crystal; space group; system; method; formation energy per atom [eV atom⁻¹]; measured
Ca₃SrSb₄S₈F₄; #1; -; r2SCAN; -1.9; -
Pd₂BaRa₇Te₂; #156; spin polarisation off; r2SCAN+rVV10; -0.8; -
barium iodate; #4; -; r2SCAN+rVV10; -1.1; Ba(IO3)2 (C2/c): formation enthalpy = -1027 kJ/mol (298 K)
Sc5HfN5; C2/m; -; r2SCAN; -2.0; -
AlInRh₄Sc₂; #123; -; PBEsol; -1.0; -
Ir₂Te₅; #2; -; r2SCAN; -0.3; -
SiAs2Te4; R-3m; -; r2SCAN+D4; 0.1; -
Ca2MgC3P2; P-3m1; -; r2SCAN; -0.7; -
TaAlMg₂N₄; #7; -; r2SCAN; -1.4; -
Mo₄Sc₃LuC₈; #164; -; r2SCAN; -0.4; -
Bi₂AgLiO₄; #45; -; optB86b-vdW; -1.2; -
SnZnCu₂Se₂S₂; #42; -; r2SCAN; -0.5; -
CrPdAgO₄; #62; -; r2SCAN+U; -1.1; -
half-Heusler PtScSb; #216; -; r2SCAN+rVV10; -1.3; -
Ni₅O₈; #166; -; r2SCAN+U; -0.9; -
IrKO₂; #194; -; r2SCAN; -1.1; -